First-principles data

amorphous InGaZnO4 (cooled at 3 K/ps) by DD-RSH-CAM (Thomas-Fermi range) (remark: a learned potential made the glass; this method's gaps are too wide, to judge by measurements; larger cells give narrower gaps) → computed band gap including tail states 4.32 eV